Simulation summary

| Compound | System | Theory | Remark | ²⁹Si a_iso [MHz] | Anisotropic HF interaction constant b for ²⁹Si (defined by A∥ = a + 2b) [MHz] |
|---|---|---|---|---|---|
| c-silicon | Sn_Si-Nᵢ, charge 0, spin 1/2, about Cs symmetry, nucleus: Si with 3 Si at 2.34 to 2.37 Å and 1 Sn at 2.64 Å, 5.77 Å from the atom with the most spin | DD-PBE0 on HSE06 geometries | sensitive to the k-mesh; the isotropic part lacks core polarization | -89.3 | -8.23 |
| 4H-silicon carbide | N_C-V_C, 4H polytype, charge 0, spin 1/2, on the hexagonal site of C and the quasi-cubic site of C, about Cs symmetry, nucleus: Si with 2 C at 2.01 Å and 3 Si at 2.37 to 2.63 Å, 2.63 Å from the atom with the most spin | HSE06 hybrid DFT | the isotropic part lacks core polarization | 86.9 | -8.35 |